We ran r2SCAN+rVV10 on CsYZnSe3 (space group Cmcm) and found that its min. optical phonon freq. is 39 cm^-1, its maximum zone-center phonon frequency with LO-TO splitting is 249 cm^-1, its total hyperbolic bandwidth is 114 cm^-1 and its ω_min of the polar optical modes is 39 cm^-1. When NH3OF4 (space group P1) is calculated with r2SCAN+rVV10, the ρ_calc is 1.94 g cm⁻³, the signed distance to the hull of all other phases (positive above) is 8 meV per atom and the energy of cohesion is 3.31 eV atom⁻¹.